DFT results

| formula | theory | specific interfacial energy [J/m2] |
|---|---|---|
| Dy on BeTe(110) | r²SCAN | -2.04 |